Calculations on Ca5Pt2Ag2 (Cmce) with r2SCAN meta-GGA yield a d_NN(Pt–Pt) of 2.76 Å, a Ca–Pt nearest-neighbor distance of 2.97 Å and a Ca–Ag nearest-neighbor distance of 3.13 Å. Calculations on CoGe3Sr (No. 65) with r2SCAN meta-GGA yield a mean Bader effective charge Q_B of Sr of 1.34 e, a mean Bader effective charge Q_B of Co of -0.32 e and a mean Bader effective charge Q_B of Ge of -0.34 e. With r²SCAN+rVV10, we obtain for C7H4AgNO2S2 (P21/c) an elastic stiffness constant C11 of 29.9 GPa, an elastic stiffness constant C12 of 13.6 GPa, an elastic stiffness constant C13 of 15.4 GPa, an elastic stiffness constant C22 of 25.1 GPa, an elastic stiffness constant C23 of 11.9 GPa and an elastic stiffness constant C33 of 22.6 GPa. Calculations on Cr4Mg3O24P6 (No. 2) with r²SCAN+U yield an electron band mass of 5.90 m0.